Simulation summary

Hf2Sn3Ta2O12 (R3m) was studied in HSE06, where its computed band gap equals 3.30 eV.

Within r²SCAN, Ni4O5 (C2/m, #12) is found to have a computed band gap of 0.00 eV.